HSE06 ΔSCF on r2SCAN+rVV10 geometries run on (101) face of alpha-cristobalite SiO2 carrying 4.9 hydroxyls per square nanometre as single silanols, N atom (in a molecule with no bond to the surface; bonded to 2 C and Si; accepting an H bond from O) of intact adsorbed SiMe3(NEt2), 0.61 nm⁻² coverage (remark: not checked against measurements) finished: core-level N 1s binding-energy shift (relative to N bonded to 2 C and Si in gaseous SiMe3(NEt2)) = 0.59 eV